Simulation summary

Al on Ru's site in amorphous Ru37Ta37N26, mean over sites by RPBE on r²SCAN geometries (remark: not checked against measurements; a learned potential made the glass; only 1 site gave a value; sites were chosen for an easy hop of the host's atom) → binding energy of the solute–V_Ru pair at neighbouring sites (positive = bound) 0.29 eV, hopping barrier to a neighbouring vacant Ru site 1.54 eV, activation energy of the vacancy hop relative to that of Ru itself (difference in barriers minus vacancy binding) -0.73 eV